Simulation summary

wurtzite AlN in #186, Ca_Al–Li_Al pair, charge -2, spin 1/2, about Cs symmetry, nucleus: Ca with 5 N at 2.16 to 2.78 Å, part of the defect, 2.16 Å from the atom with the most spin | r2SCAN on HSE06 geometries | quadrupole coupling eQVzz/h of ⁴³Ca: 1.88 MHz | net spin on the atom (in its Voronoi cell): 0.042 electrons